Q: What does PBEsol give for trigonal In₂Au₂Sn (space group P3̄m1)?
A: The ΔEf is -0.15 eV/atom.

Q: What does PET-OMat-S+D3(BJ) (machine-learned potential) give for Si at the Al position (SiAl) (site 1 of 2) in triclinic LiHAlPO₅ (space group P1̄) (1 in every 4 substituted)?
A: The substitution energy is 2.72 eV.